Within r²SCAN, Sc2RuZn3 (No. 194) is found to have a CIELAB lightness of 80, an a* (CIELAB colour) of 0.00, a color parameter b* of 1 and a metric chroma C*ab of 1.
Within r²SCAN, Ag6ZnGa8 (R-3) is found to have a CIELAB lightness of 90, an a* (CIELAB colour) of 0.00, a color parameter b* of 0.00 and a metric chroma C*ab of 0.00.
Within r²SCAN, BaLa2MgRu (P4/mmm) is found to have a CIELAB lightness of 78, an a* (CIELAB colour) of 0.00, a color parameter b* of 6 and a metric chroma C*ab of 6.
SrMg2Zn9 (No. 166) was studied in r²SCAN, where its CIELAB lightness equals 88, its a* (CIELAB colour) equals -1, its color parameter b* equals -2 and its metric chroma C*ab equals 2.
La2Ni2Ge2C (C2/m) was studied in r²SCAN, where its CIELAB lightness equals 75, its a* (CIELAB colour) equals -2, its color parameter b* equals 7 and its metric chroma C*ab equals 7.
Within r²SCAN, Hf4NiC2 (No. 63) is found to have a CIELAB lightness of 73, an a* (CIELAB colour) of -1, a color parameter b* of 7 and a metric chroma C*ab of 7.
Within r²SCAN, Sr3Ni4Cu4 (No. 217) is found to have a CIELAB lightness of 79, an a* (CIELAB colour) of 3, a color parameter b* of -1 and a metric chroma C*ab of 3.
Within r2SCAN+rVV10, Au3HfTe4 (No. 215) is found to have a CIELAB lightness of 66, an a* (CIELAB colour) of -4, a color parameter b* of -1 and a metric chroma C*ab of 4.
Li5ScSn6 (No. 10) was studied in r²SCAN, where its CIELAB lightness equals 86, its a* (CIELAB colour) equals 0.00, its color parameter b* equals 3 and its metric chroma C*ab equals 3.
Within r²SCAN, Ca2Pt4AgSn3 (No. 115) is found to have a CIELAB lightness of 80, an a* (CIELAB colour) of 3, a color parameter b* of 15 and a metric chroma C*ab of 15.
SrRhC2 (No. 38) was studied in r²SCAN, where its CIELAB lightness equals 74, its a* (CIELAB colour) equals -5, its color parameter b* equals 6 and its metric chroma C*ab equals 8.
UFe2Ni (No. 123) was studied in r²SCAN, where its CIELAB lightness equals 80, its a* (CIELAB colour) equals 1, its color parameter b* equals 4 and its metric chroma C*ab equals 4.
Within r²SCAN, Sr2Au3In4Bi (No. 115) is found to have a CIELAB lightness of 80, an a* (CIELAB colour) of 2, a color parameter b* of 1 and a metric chroma C*ab of 2.
Within r²SCAN, Sc3P2Se (No. 164) is found to have a CIELAB lightness of 63, an a* (CIELAB colour) of 2, a color parameter b* of -3 and a metric chroma C*ab of 4.
Within r²SCAN, ScRhCu2 (No. 139) is found to have a CIELAB lightness of 75, an a* (CIELAB colour) of 1, a color parameter b* of -1 and a metric chroma C*ab of 1.
Rh7Bi4S4 (No. 12) was studied in r²SCAN, where its CIELAB lightness equals 76, its a* (CIELAB colour) equals -1, its color parameter b* equals 2 and its metric chroma C*ab equals 2.
Within r²SCAN, BaNi2P4 (No. 70) is found to have a CIELAB lightness of 71, an a* (CIELAB colour) of -2, a color parameter b* of 2 and a metric chroma C*ab of 3.
NbRhGa (No. 189) was studied in r²SCAN, where its CIELAB lightness equals 81, its a* (CIELAB colour) equals -2, its color parameter b* equals 4 and its metric chroma C*ab equals 4.
Nb2VRu9 (No. 123) was studied in r²SCAN, where its CIELAB lightness equals 85, its a* (CIELAB colour) equals 0.00, its color parameter b* equals -3 and its metric chroma C*ab equals 3.
SrZn2Bi2 (No. 69) was studied in r2SCAN+rVV10, where its CIELAB lightness equals 79, its a* (CIELAB colour) equals -2, its color parameter b* equals -2 and its metric chroma C*ab equals 2.
Hf4CuC2 (No. 63) was studied in r²SCAN, where its CIELAB lightness equals 70, its a* (CIELAB colour) equals 3, its color parameter b* equals 4 and its metric chroma C*ab equals 5.
Cu6AuZn (P-6m2) was studied in r²SCAN, where its CIELAB lightness equals 88, its a* (CIELAB colour) equals 0.00, its color parameter b* equals 7 and its metric chroma C*ab equals 7.
Within r²SCAN, SrPtAu (No. 74) is found to have a CIELAB lightness of 81, an a* (CIELAB colour) of 1, a color parameter b* of 6 and a metric chroma C*ab of 6.
Ca3PtGe3 (No. 12) was studied in r²SCAN, where its CIELAB lightness equals 70, its a* (CIELAB colour) equals 0.00, its color parameter b* equals -3 and its metric chroma C*ab equals 3.
Within r²SCAN, La2ScPt3Sn4 (No. 115) is found to have a CIELAB lightness of 74, an a* (CIELAB colour) of 0.00, a color parameter b* of 0.00 and a metric chroma C*ab of 0.00.
Y3Ni3Ga (No. 63) was studied in r²SCAN, where its CIELAB lightness equals 79, its a* (CIELAB colour) equals 0.00, its color parameter b* equals 1 and its metric chroma C*ab equals 1.
Within r²SCAN, Ti6O (No. 65) is found to have a CIELAB lightness of 81, an a* (CIELAB colour) of -1, a color parameter b* of 2 and a metric chroma C*ab of 3.
Within r²SCAN, LaRuSn3 (No. 223) is found to have a CIELAB lightness of 78, an a* (CIELAB colour) of 1, a color parameter b* of 5 and a metric chroma C*ab of 5.
TbCd (No. 221) was studied in r²SCAN, where its CIELAB lightness equals 75, its a* (CIELAB colour) equals 1, its color parameter b* equals 2 and its metric chroma C*ab equals 2.
Within r²SCAN, CaCuZn (Imm2) is found to have a CIELAB lightness of 87, an a* (CIELAB colour) of -3, a color parameter b* of 5 and a metric chroma C*ab of 5.
PtCu2Al6 (No. 71) was studied in r²SCAN, where its CIELAB lightness equals 76, its a* (CIELAB colour) equals 27, its color parameter b* equals 14 and its metric chroma C*ab equals 30.
YZr4S8 (No. 166) was studied in r²SCAN, where its CIELAB lightness equals 57, its a* (CIELAB colour) equals -6, its color parameter b* equals -17 and its metric chroma C*ab equals 18.